First-principles data

GeBiSe3 (space group R-3) | r²SCAN+D3(BJ) | volume 27.8 Å³/atom
PdCu2Ag (space group P4/mmm) | HSE06 | B_0 127 GPa
C6H10Cl4N4Pd (space group P-1) | HSE06+D3(BJ) | calculated band gap E_g 3.48 eV
NaGaW2O8 (space group P-3m1) | MS0 | volume 14.5 Å³/atom
Ni3In2Bi (space group P6/mmm), P6/mmm configuration, 33% heteroatomic pairs | HSE06 | calculated band gap E_g 0.00 eV
SnAt2 (space group P6_3mc) | RS-DDH | calculated E_g^dir 1.558 eV
Mo3VS8 (space group P-6m2), -0.75% (0001) biaxial strain | rev-vdW-DF2 | out-of-plane strain normal to (0001) 0.327 %
TaMo2S4 (space group C2/m), at the lattice parameters of VMo2S4 | PBEsol+SOC | near-Fermi-level density of states (DOS, window half-width ≈ 0.2 eV) 0.531 states/eV per atom